Si4C3Ge (P-43m), -1.5% biaxial strain in the (001) plane / HSE06 hybrid DFT (remark: doubtful: the k-mesh, or the interpolation on it, may be too coarse) / density of electronic states g(E) within roughly 0.2 eV on either side of the Fermi level: 0.068 states/eV per atom
NiAl (nickel monoaluminide) (P6/mmm, No. 191) / HSE06 hybrid DFT / density of electronic states g(E) within roughly 0.2 eV on either side of the Fermi level: 0.275 states/eV per atom